Simulation summary

Formula & System & Functional & Remark & ΔΦ_B,n (> 0 when the effective work function increases) [eV] \\
\hline
interstitial O in a stack of monoclinic ZrO2(010) between TiN(001) electrodes & 2.1 Å from the electrode's outer plane at interface 2, 9.2×10¹³ per cm² & LAK & one site in one model; the defect moves or rebonds away from this site; includes a wider rearrangement of the stack; only its sign was checked against measurements & 0.13 \\
an O vacancy in a stack of amorphous HfO2 between W(110) electrodes & 1.2 Å from the electrode's outer plane at interface 1, at a site bonded to 1 Hf + 3 W, 8.8×10¹³ per cm² & PBEsol & one site in one model; only its sign was checked against measurements & 0.06 \\
interstitial N in a stack of amorphous Al2O3 between Ru(0001) electrodes & 1.1 Å from the electrode's outer plane at interface 1, 10.5×10¹³ per cm² & LAK & one site in one model; only its sign was checked against measurements & -0.02 \\
H_O in orthorhombic Hf0.5Zr0.5O2 between TiN(111) electrodes with 5.6 extra O per nm² & 1.2 Å from the electrode's outer plane at interface 2, at a site bonded to 3 Ti + 1 Zr, 6.3×10¹³ per cm² & HSE06 & one site in one model; another form of the defect shifts it differently; run without spin; only its sign was checked against measurements & -0.03 \\
F on O's site in a stack of orthorhombic Hf0.5Zr0.5O2 between W(001) electrodes with 6.0 more O per nm² & 1.9 Å from the electrode's outer plane at interface 2, at a site bonded to 1 Hf + 2 W, 7.5×10¹³ per cm² & PBEsol & one site in one model; only its sign was checked against measurements & -0.03 \\
interstitial O in an amorphous Al2O3 stack with Mo(110) electrodes on both sides and 6.2 extra O per nm² & 1.1 Å from the electrode's outer plane at interface 2, 8.9×10¹³ per cm² & r2SCAN & one site in one model; only its sign was checked against measurements & 0.42 \\
F substituting for C in a Ti3AlC(001)/monoclinic HfO2(001)/Ti3AlC(001) stack & 2.1 Å inside the electrode from interface 1, at a site bonded to 6 Ti, 7.5×10¹³ per cm² & LAK & one site in one model; includes a wider rearrangement of the stack; only its sign was checked against measurements & 0.06 \\
O_N in a stack of (001)-oriented m-HfO2 between (111)-oriented TiN electrodes & 3.5 Å inside the electrode from interface 1, at a site bonded to 6 Ti, 6.3×10¹³ per cm² & r2SCAN & one site in one model; only its sign was checked against measurements & -0.01 \\